crystal; symmetry; case; method; remark; result
the reaction NH3* → NH2* + H* on Ru(0001) precovered with 5.9 NH per nm²; -; 1.02 nm² cell; r2SCAN+rVV10//rev-vdW-DF2; "the same calculation in rev-vdW-DF2 missed its lab check on clean surfaces' barriers; any barrier to entering the layer is left out"; apparent activation barrier, referenced to the gas-phase reactant 0.17 eV
an adatom of F on the Se face on free-standing monolayer MoSSe (Janus 2H); -; -; dielectric-dependent range-separated hybrid r2SCAN; such values missed their lab check; "transition level ε(+/0) measured from the VBM 0.51 eV; transition level ε(+/0) measured down from the CBM 2.09 eV; defect level ε(+1/0) with respect to the vacuum level -5.83 eV; transition level ε(0/-) measured from the VBM 1.10 eV; transition level ε(0/-) measured down from the CBM 1.49 eV; defect level ε(0/-1) with respect to the vacuum level -5.23 eV"
the reaction Ni(CH2CHCH2)Cp(g) + 6 SiH2Cl2(g) → NiSi2(s) + CpH(g) + 4 SiHCl3(g) + CH3CHCH2(g) + 3 H2(g); -; -; RPBE//rev-vdW-DF2; this method missed its lab check, putting depositions too far uphill; "electronic reaction energy ΔE_r -2.07 eV; reaction free energy at 200 °C with each gas at 1 bar -2.93 eV; reaction free energy at 300 °C with each gas at 1 bar -3.11 eV; reaction free energy at 400 °C with each gas at 1 bar -3.30 eV"
amorphous In-Ga-Zn oxide (In:Ga:Zn = 1:4:1); -; "Zn atom (bonded to 3 O; to 4 O without the defect; 2.54 Å from the defect) at interstitial H (charge -1; as a hydroxyl; nearest metals Ga at 2.4 Å, Zn at 2.5 Å, Zn at 2.5 Å, Ga at 2.8 Å and In at 3.0 Å)"; HSE06 on r2SCAN geometries; "such values missed their lab check; a learned potential made the glass; it may ionize in a larger cell; metals trap two of the electrons, and in HSE06 such forms are almost never as stable as charge +1"; ⁶⁷Zn quadrupolar coupling constant C_Q 14.1 MHz
amorphous SiO_x (x = 1.75) in a supercell of composition Si40O70; -; reaction Si-O + HF → Si-F + H-O of one molecule with one Si-O bond, for a single 1.65 Å bond selected for its low transition-state energy, attacked Si coordinated by 3 O and 1 Si, leaving O by 2 Si, Si–O–Si angle 135°; r2SCAN+rVV10; "barely checked against measurements; the glass is a bond-switching model; probably about 0.2 eV too low, to judge by coupled cluster on molecules"; "transition state energy E_TS (referenced to the free gas and pristine glass) 0.16 eV; barrier to reaction from the molecule's energetically most favourable state beside the bond 0.69 eV"
hcp Co; P63/mmc; Zn on Co's site; RPBE; this method missed its lab check; "hydrostatic strain-induced shift in formation energy at ΔV/V = -1.5% 42 meV; hydrostatic strain-induced shift in formation energy at ΔV/V = +1.5% -42 meV; formation energy shift under -2% in-plane biaxial strain on (001) 67 meV; formation energy shift under +2% in-plane biaxial strain on (001) -85 meV; ΔE_f at -1% strain under uniaxial stress along [100] 9 meV; ΔE_f at +1% strain under uniaxial stress along [100] -12 meV"
(2×2) phase of fcc-site O on Ir(111) at 1/4 ML coverage; -; "C atom (in C5H4N; bonded to H and 2 C; one of 3 alike) of reacted pyridine (split into C5H4N (on Ir and O) and H (on Ir)), adsorption density 0.98 nm⁻²"; PBEsol ΔSCF on r2SCAN+rVV10 geometries; "its lab check passed, but had no case like this; other products may be lower"; binding energy E_b of the carbon 1s level with respect to the Fermi energy after calibration to one experimental line 284.00 eV
Mo monomer on a monolayer of Cu strained pseudomorphically to Rh(111); -; -; r2SCAN+rVV10; "not checked against measurements; the adatom is metastable, as it's lower once it enters or rearranges the surface; it may sink or react before it hops; it's partly embedded in the top layer; the program warned about an electronic state; the slab's magnetism may be an artefact; the added element's arrangement is assumed"; adatom–substrate atom exchange barrier 0.112 eV